DFT results

Crystal & Case & Theory & Remark & Desorption energy of the etch product [eV] \\
\hline
SnF₄ surface with (001) orientation & reaction Sn(acnac)2* + 2 F* → Sn vacancy + SnF2(acnac)2(g) (acnac = 4-iminopent-2-en-2-olate) at a top Sn atom (originally bonded to 6 F), surface area of 1.65 nm² per cell & ωB97M-V//r2SCAN+rVV10 & not checked against measurements & 4.33 \\
fluorinated monoclinic HfO₂(1̄11) surface at a F coverage of 18.3 nm⁻² & reaction Hf(dmae)3* + F* → Hf vacancy + HfF(dmae)3(g) (dmae = 2-dimethylaminoethoxide) at a top Hf atom (originally bonded to 6 F; already out on the surface, 6.3 Å from its lattice site), rebuilt surface structure, A_cell = 1.31 nm² & RPBE//r2SCAN+rVV10 & not checked against measurements; crowded by its periodic images; the surface has many rebuilt forms, and lower ones may exist; the surface is metastable, as it has a lower form & 0.34 \\
fivefold-coordinated site on the α-AlF₃ (011̄2) surface & reaction Al(OH)* + 2 F* → Al vacancy + AlF2(OH)(g) at a top Al atom (originally bonded to 5 F), surface area of 1.92 nm² per cell & r2SCAN+rVV10 & not checked against measurements & 6.06 \\
HfF₄ surface with (100) orientation & reaction Hf(N2H4)2* + 4 F* → Hf vacancy + HfF4(N2H4)2(g) at a top Hf atom (originally bonded to 6 F), surface area of 1.52 nm² per cell & RPBE//r2SCAN+rVV10 & not checked against measurements & 0.59 \\
fluorinated alpha-Al₂O₃(0001), 10.2 F/nm² & reaction Al(OiPr)2* + F* → Al vacancy + AlF(OiPr)2(g) at a top Al atom (originally bonded to 3 F and 3 O), rebuilt surface structure, A_cell = 1.37 nm² & rev-vdW-DF2//r2SCAN+rVV10 & not checked against measurements; the surface has many rebuilt forms, and lower ones may exist & 6.06 \\
(111)-oriented bixbyite Y₂O₃ with a clean surface & reaction Y(CF3COO)3* + 3 H* (on O) → Y vacancy holding 3 H + Y(CF3COO)3(g) at a top Y atom (originally bonded to 5 O), surface area of 1.94 nm² per cell & RPBE//r2SCAN+rVV10 & not checked against measurements; a state may be metastable & 2.31 \\
LaCl₃ surface with (101̄0) orientation & reaction La(OH)3* → La vacancy + La(OH)3(g) at a top La atom (originally bonded to 8 Cl), surface area of 1.96 nm² per cell & ωB97M-V//r2SCAN+rVV10 & not checked against measurements & 6.10 \\
GaF₃(011̄2) plus one GaF₃ unit & reaction Ga(HCOO)2* + F* → GaF(HCOO)2(g) at the added Ga atom (originally bonded to 6 F), surface area of 2.01 nm² per cell & ωB97M-V//r2SCAN+rVV10 & not checked against measurements; a state may be metastable & 3.58 \\
amorphous ZrF₄ (a-ZrF₄) & reaction Zr(C2H5)2* + 2 F* → Zr vacancy + ZrF2(C2H5)2(g) at a top Zr atom (originally bonded to 6 F), surface area of 1.39 nm² per cell & r2SCAN+rVV10 & not checked against measurements; one site of one small amorphous model & 2.99 \\